DFT results

At the TASK level, an As(Ga)3 dangling-bond defect near the GaAs(110)/HfO2 interface (1.1 Å deep in GaAs from interface 2, the bottom (110) face of GaAs in contact with HfO2) (remark: one site in one model; one charge is only metastable; the same calculation in HSE06 failed its lab check on Si and SiC) shows an energy of the +1/0 transition level relative to the valence-band edge of GaAs of -0.85 eV.